{"compound": "Ru(0001) fully covered with fcc-site H", "system": "Cl atom (bonded to 3 Ru of the surface) of adsorbed atomic Cl, adsorbate coverage of 0.99 per nm²", "method": "r2SCAN+rVV10", "d_min(Cl_ads–Ru_surf) [angstrom]": 2.51, "max. Cl-Ru bond length (adsorbate-substrate) [angstrom]": 2.52, "Δz above the uppermost heavy atom of the adsorbate-free surface [angstrom]": 2.0}